Simulation summary

With r²SCAN, we obtain for neutral Va(Ba) in Ba2MgGa4Al3 in P-4m2 (supercell size: 30 atoms) a DOS within ~0.4 eV of E_F of 0.347 states/eV per atom. Calculations on the (11-20) surface of Co3PdNi2 in P-6m2 (3.8 Å film) with r²SCAN yield an avg. NN distance r_NN of 2.364 angstrom, a separation of the film's two opposite outermost atomic planes of 2.927 angstrom and a minimum nearest-neighbour distance of 2.215 angstrom. Calculations on the (10-10) WNi2 surface in P6/mmm (slab thickness = 3.5 Å) with MEAM (force field) yield an E_surf of 2.3 J/m^2. Calculations on Co7Pd4Ni5 in Pmm2 with r²SCAN yield an enthalpy of formation of 0.1 eV/atom.